formula, symmetry, case, theory, remark, result
ZrSeTe, "C2/m, No. 12", -, r2SCAN+D3(BJ), -, shortest distance from Zr to another atom 2.677 Å
La3Fe2Co6Ni, R-3m, -, PET-OMat-S (machine-learned potential), without LO-TO splitting, highest zone-center phonon frequency 251 cm-1
ScSCl, "Pmmn, No. 59", -, r2SCAN+D3(BJ), -, bulk modulus 34 GPa
Al2Ni, "Fm-3m, No. 225", on the lattice of NiSi2, PBEsol, -, density of states within about 0.2 eV of the Fermi level 0.393 states/eV per atom; mean Fermi velocity 9.450 10⁵ m/s; largest spin moment on one atom 0.000 μB
RbCsSb2O5, "P1, No. 1", on the lattice of CsRbBi2O5, r2SCAN, doubtful, hole mass (harmonic mean over directions) 3.433 m_e
Ir8Fe3, "C2/m, No. 12", +3.38% shear strain between [001] and [010], LDA, -, net magnetic moment 0.45 μB/atom
CdZnSi2As4, "I-4, No. 82", -, r2SCANh, -, calculated band gap 1.85 eV
Ca3Au2AgTl3, P-62m, -, PBEsol, -, calculated band gap 0.00 eV